Computed values

crystal & case & method & distance between the Zn and F atoms that become bonded in the reaction [angstrom] & bond order (Mayer) of the Zn–F bond formed on going from reactants to products \\
\hline
product complex for the gas-phase ligand-exchange reaction SiF4 + Zn(C2H5)2 → SiF3CH2CH3 + Zn(C2H5)F & S = 0 & ωB97X-D3(BJ) & 1.78 & 0.70 \\
product complex for the gas-phase ligand-exchange reaction WOF4 + Zn(C2H5)2 → WO(C2H5)F3 + Zn(C2H5)F & S = 0 & ωB97X-D3(BJ) & 1.90 & 0.46 \\